formula  case  theory  remark  result
pair of neutral W and Au atoms in vacuum  lowest state identified, atoms colliding head-on, vs. initial relative kinetic energy  scalar-relativistic LDA  not checked against measurements; lacks spin-orbit coupling, which matters here  apsis of the collision at 1 eV 1.900 Å; apsis of the collision at 3 eV 1.833 Å; apsis of the collision at 10 eV 1.685 Å; apsis of the collision at 30 eV 1.486 Å; apsis of the collision at 100 eV 1.235 Å; apsis of the collision at 300 eV 1.005 Å
pair of neutral Ca and Zn atoms in vacuum  lowest state identified, atoms colliding head-on, vs. initial relative kinetic energy  scalar-relativistic CCSD(T)  not checked against measurements  apsis of the collision at 1 eV 2.538 Å; apsis of the collision at 3 eV 2.142 Å; apsis of the collision at 100 eV 0.971 Å; apsis of the collision at 300 eV 0.722 Å; apsis of the collision at 1000 eV 0.517 Å
an isolated pair of neutral N and Sb atoms  lowest electronic state found, head-on collision, by centre-of-mass energy  scalar-relativistic LDA  not checked against measurements  apsis of the collision at 1 eV 1.423 Å; apsis of the collision at 3 eV 1.382 Å; apsis of the collision at 10 eV 1.284 Å; apsis of the collision at 30 eV 1.129 Å; apsis of the collision at 100 eV 0.890 Å; apsis of the collision at 300 eV 0.662 Å
pair of neutral B and Pb atoms in vacuum  lowest state identified, atoms colliding head-on, vs. initial relative kinetic energy  scalar-relativistic ωB97M-V  not checked against measurements; lacks spin-orbit coupling, which matters here  apsis of the collision at 1 eV 1.687 Å; apsis of the collision at 3 eV 1.581 Å; apsis of the collision at 10 eV 1.382 Å; apsis of the collision at 30 eV 1.146 Å; apsis of the collision at 100 eV 0.874 Å
pair of neutral F and Mo atoms in vacuum  lowest state identified, atoms colliding head-on, vs. initial relative kinetic energy  scalar-relativistic PBE0  not checked against measurements  apsis of the collision at 1 eV 1.436 Å; apsis of the collision at 3 eV 1.386 Å; apsis of the collision at 10 eV 1.260 Å; apsis of the collision at 30 eV 1.079 Å; apsis of the collision at 100 eV 0.850 Å; apsis of the collision at 300 eV 0.658 Å
an isolated pair of neutral F and Rb atoms  lowest electronic state found, head-on collision, by centre-of-mass energy  scalar-relativistic ωB97M-V  not checked against measurements  apsis of the collision at 1 eV 1.551 Å; apsis of the collision at 3 eV 1.484 Å; apsis of the collision at 10 eV 1.324 Å; apsis of the collision at 30 eV 1.104 Å; apsis of the collision at 100 eV 0.864 Å; apsis of the collision at 300 eV 0.659 Å
an isolated pair of neutral Cu and Sr atoms  lowest electronic state found, head-on collision, by centre-of-mass energy  scalar-relativistic CCSD(T)  not checked against measurements; less sure, as one determinant describes the pair poorly  apsis of the collision at 30 eV 1.302 Å; apsis of the collision at 100 eV 1.029 Å
pair of neutral Ne and Hg atoms in vacuum  lowest state identified, atoms colliding head-on, vs. initial relative kinetic energy  scalar-relativistic Hartree-Fock  not checked against measurements  apsis of the collision at 1000 eV 0.534 Å; apsis of the collision at 3000 eV 0.3641 Å
pair of neutral Li and Al atoms in vacuum  lowest state identified, atoms colliding head-on, vs. initial relative kinetic energy  scalar-relativistic Hartree-Fock  not checked against measurements  apsis of the collision at 1 eV 1.922 Å; apsis of the collision at 3 eV 1.585 Å; apsis of the collision at 10 eV 1.162 Å; apsis of the collision at 30 eV 0.837 Å; apsis of the collision at 100 eV 0.579 Å; apsis of the collision at 300 eV 0.3758 Å
pair of neutral Cl and Kr atoms in vacuum  lowest state identified, atoms colliding head-on, vs. initial relative kinetic energy  scalar-relativistic LDA  not checked against measurements  apsis of the collision at 1000 eV 0.529 Å; apsis of the collision at 3000 eV 0.3539 Å
an isolated pair of neutral Sr and Re atoms  lowest electronic state found, head-on collision, by centre-of-mass energy  scalar-relativistic Hartree-Fock  not checked against measurements; lacks spin-orbit coupling, which matters here  apsis of the collision at 3 eV 2.364 Å; apsis of the collision at 10 eV 1.811 Å; apsis of the collision at 30 eV 1.496 Å; apsis of the collision at 100 eV 1.196 Å
an isolated pair of neutral K and I atoms  lowest electronic state found, head-on collision, by centre-of-mass energy  scalar-relativistic PBE0  not checked against measurements  apsis of the collision at 1000 eV 0.605 Å; apsis of the collision at 3000 eV 0.4109 Å
an isolated pair of neutral Ca and Xe atoms  lowest electronic state found, head-on collision, by centre-of-mass energy  scalar-relativistic PBE0  not checked against measurements  apsis of the collision at 1 eV 2.714 Å; apsis of the collision at 3 eV 2.310 Å; apsis of the collision at 10 eV 1.916 Å; apsis of the collision at 30 eV 1.565 Å; apsis of the collision at 100 eV 1.189 Å; apsis of the collision at 300 eV 0.881 Å
an isolated pair of neutral Cu and Zr atoms  lowest electronic state found, head-on collision, by centre-of-mass energy  scalar-relativistic PBE0  not checked against measurements  apsis of the collision at 1 eV 1.857 Å; apsis of the collision at 3 eV 1.730 Å; apsis of the collision at 10 eV 1.510 Å; apsis of the collision at 30 eV 1.283 Å; apsis of the collision at 100 eV 1.028 Å; apsis of the collision at 300 eV 0.807 Å
an isolated pair of neutral Mg and Kr atoms  lowest electronic state found, head-on collision, by centre-of-mass energy  scalar-relativistic Hartree-Fock  not checked against measurements  apsis of the collision at 1000 eV 0.4833 Å; apsis of the collision at 3000 eV 0.3156 Å
isolated Cl⁰–Cl⁰ atom pair  lowest state identified, atoms colliding head-on, vs. initial relative kinetic energy  scalar-relativistic MP2  not checked against measurements  apsis of the collision at 1 eV 1.573 Å; apsis of the collision at 3 eV 1.506 Å; apsis of the collision at 10 eV 1.367 Å; apsis of the collision at 30 eV 1.184 Å; apsis of the collision at 100 eV 0.945 Å; apsis of the collision at 300 eV 0.683 Å
pair of neutral Cl and Se atoms in vacuum  lowest state identified, atoms colliding head-on, vs. initial relative kinetic energy  scalar-relativistic ωB97M-V  not checked against measurements  apsis of the collision at 1000 eV 0.521 Å; apsis of the collision at 3000 eV 0.3463 Å
pair of neutral Mo and W atoms in vacuum  lowest state identified, atoms colliding head-on, vs. initial relative kinetic energy  scalar-relativistic CCSD(T)  not checked against measurements; lacks spin-orbit coupling, which matters here; less sure, as one determinant describes the pair poorly  apsis of the collision at 3 eV 1.586 Å; apsis of the collision at 10 eV 1.496 Å; apsis of the collision at 30 eV 1.352 Å
pair of neutral Ca and Zr atoms in vacuum  lowest state identified, atoms colliding head-on, vs. initial relative kinetic energy  scalar-relativistic LDA  not checked against measurements  apsis of the collision at 1 eV 1.923 Å; apsis of the collision at 3 eV 1.796 Å; apsis of the collision at 10 eV 1.582 Å; apsis of the collision at 30 eV 1.340 Å; apsis of the collision at 100 eV 1.056 Å; apsis of the collision at 300 eV 0.810 Å
an isolated pair of neutral Ge and Re atoms  lowest electronic state found, head-on collision, by centre-of-mass energy  scalar-relativistic LDA  not checked against measurements  apsis of the collision at 300 eV 0.889 Å; apsis of the collision at 1000 eV 0.665 Å; apsis of the collision at 3000 eV 0.4914 Å
pair of neutral F and Br atoms in vacuum  lowest state identified, atoms colliding head-on, vs. initial relative kinetic energy  scalar-relativistic MP2  not checked against measurements  apsis of the collision at 1000 eV 0.4297 Å; apsis of the collision at 3000 eV 0.2807 Å
pair of neutral He and Cl atoms in vacuum  lowest state identified, atoms colliding head-on, vs. initial relative kinetic energy  scalar-relativistic LDA  not checked against measurements  apsis of the collision at 1 eV 1.601 Å; apsis of the collision at 3 eV 1.342 Å; apsis of the collision at 10 eV 1.026 Å; apsis of the collision at 30 eV 0.753 Å; apsis of the collision at 100 eV 0.529 Å; apsis of the collision at 300 eV 0.3483 Å
an isolated pair of neutral O and Se atoms  lowest electronic state found, head-on collision, by centre-of-mass energy  scalar-relativistic r2SCAN  not checked against measurements  apsis of the collision at 1 eV 1.283 Å; apsis of the collision at 3 eV 1.244 Å; apsis of the collision at 10 eV 1.154 Å; apsis of the collision at 30 eV 1.019 Å; apsis of the collision at 100 eV 0.824 Å; apsis of the collision at 300 eV 0.613 Å
pair of neutral S and Pb atoms in vacuum  lowest state identified, atoms colliding head-on, vs. initial relative kinetic energy  scalar-relativistic PBE0  not checked against measurements  apsis of the collision at 300 eV 0.855 Å; apsis of the collision at 1000 eV 0.614 Å; apsis of the collision at 3000 eV 0.4279 Å
pair of neutral Hf and Pt atoms in vacuum  lowest state identified, atoms colliding head-on, vs. initial relative kinetic energy  scalar-relativistic ωB97M-V  not checked against measurements  apsis of the collision at 300 eV 0.988 Å; apsis of the collision at 1000 eV 0.763 Å; apsis of the collision at 3000 eV 0.580 Å
pair of neutral Zn and Au atoms in vacuum  lowest state identified, atoms colliding head-on, vs. initial relative kinetic energy  scalar-relativistic ωB97M-V  not checked against measurements  apsis of the collision at 1 eV 1.958 Å; apsis of the collision at 3 eV 1.833 Å; apsis of the collision at 10 eV 1.629 Å; apsis of the collision at 30 eV 1.405 Å; apsis of the collision at 100 eV 1.140 Å; apsis of the collision at 300 eV 0.898 Å
pair of neutral Ar and Au atoms in vacuum  lowest state identified, atoms colliding head-on, vs. initial relative kinetic energy  scalar-relativistic LDA  not checked against measurements  apsis of the collision at 1 eV 2.061 Å; apsis of the collision at 3 eV 1.859 Å; apsis of the collision at 10 eV 1.610 Å; apsis of the collision at 30 eV 1.366 Å; apsis of the collision at 100 eV 1.087 Å; apsis of the collision at 300 eV 0.851 Å
pair of neutral Y and Sn atoms in vacuum  lowest state identified, atoms colliding head-on, vs. initial relative kinetic energy  scalar-relativistic ωB97M-V  not checked against measurements  apsis of the collision at 1 eV 2.185 Å; apsis of the collision at 3 eV 2.041 Å; apsis of the collision at 10 eV 1.799 Å; apsis of the collision at 30 eV 1.531 Å; apsis of the collision at 100 eV 1.215 Å; apsis of the collision at 300 eV 0.942 Å
pair of neutral Li and Ir atoms in vacuum  lowest state identified, atoms colliding head-on, vs. initial relative kinetic energy  scalar-relativistic MP2  not checked against measurements; lacks spin-orbit coupling, which matters here  apsis of the collision at 1 eV 1.546 Å; apsis of the collision at 3 eV 1.416 Å; apsis of the collision at 10 eV 1.181 Å; apsis of the collision at 30 eV 0.965 Å; apsis of the collision at 100 eV 0.733 Å
pair of neutral Ti and Ni atoms in vacuum  lowest state identified, atoms colliding head-on, vs. initial relative kinetic energy  scalar-relativistic MP2  not checked against measurements; far from CCSD(T), as second order isn't enough  apsis of the collision at 1 eV 1.404 Å; apsis of the collision at 3 eV 1.352 Å; apsis of the collision at 10 eV 1.257 Å; apsis of the collision at 30 eV 1.111 Å
pair of neutral Zn and Os atoms in vacuum  lowest state identified, atoms colliding head-on, vs. initial relative kinetic energy  scalar-relativistic ωB97M-V  not checked against measurements; lacks spin-orbit coupling, which matters here  apsis of the collision at 1 eV 2.060 Å; apsis of the collision at 3 eV 1.886 Å; apsis of the collision at 10 eV 1.634 Å; apsis of the collision at 30 eV 1.381 Å; apsis of the collision at 100 eV 1.107 Å
pair of neutral Mg and I atoms in vacuum  lowest state identified, atoms colliding head-on, vs. initial relative kinetic energy  scalar-relativistic LDA  not checked against measurements  apsis of the collision at 1 eV 1.920 Å; apsis of the collision at 3 eV 1.821 Å; apsis of the collision at 10 eV 1.615 Å; apsis of the collision at 30 eV 1.341 Å; apsis of the collision at 100 eV 1.022 Å; apsis of the collision at 300 eV 0.780 Å